DFT results

compound, case, theory, remark, result
surface formed when 6.8 Cl atoms per nm² are added to clean Si(100) with p(2×2) dimer buckling, "recoil ejection of SiCl from the surface, COM kick to SiCl along the outward normal, 3 Si-Si bonds to slab, group's Si at depth 1.94 Å from topmost atom, A_cell = 1.18 nm², T = 0 K", PBEsol on r2SCAN geometries, the same calculation in r2SCAN missed its lab check on differences between elements' cohesive energies, energy cost of removing a neutral SiCl group with both fragment and surface held rigid 6.16 eV
"hydrogen-terminated Si0.5Ge0.5 (100)-(2×1) with singly capped dimer atoms, modified by adding 4.9 × 10¹⁴ cm⁻² of HCl", "recoil ejection of Cl from the surface, outward normal impulse on an outermost chlorine atom bound to 1 surface silicon atom, 1.22 nm² simulation cell at 0 K", r2SCAN+rVV10 on r2SCAN geometries, not checked against measurements, rigid dissociation energy for loss of neutral Cl (no atoms relaxed) 4.53 eV
α-quartz SiO2(0001) with 9.7 geminal silanols per nm², "recoil ejection of OH from the surface, OH launched as a whole along the outward normal, its O having 1 bond to surface Si and lying 0.01 Å below the outermost atom, 1.44 nm² surface cell, T = 0 K", RPBE on r2SCAN geometries, not checked against measurements, energy cost of removing a neutral OH group with both fragment and surface held rigid 5.85 eV
"rearranged form of amorphous Si3N4 with NH2 and NH, then modified (added HCl: 5.2 per nm²)", "recoil ejection of NH4 from the surface, kick along the outward normal to the group NH4 as a whole, which has no covalent bonds to the surface and whose N lies 1.01 Å below the highest atom, 1.16 nm² cell at 0 K", DFT-r2SCAN, "not checked against measurements; it's an ion on the surface but leaves neutral, so this includes moving an electron; a learned potential made the glass", energy cost of removing a neutral NH4 group with both fragment and surface held rigid 5.45 eV
pristine (100) facet of TiN, "recoil ejection of N from the surface, kick 50° from the outward normal at a random open azimuth to the N atom, which has 5 N-Ti bonds to the surface and is outermost, 0.71 nm² cell at 0 K", PBEsol on r2SCAN geometries, not checked against measurements, rigid dissociation energy for loss of neutral N (no atoms relaxed) 8.94 eV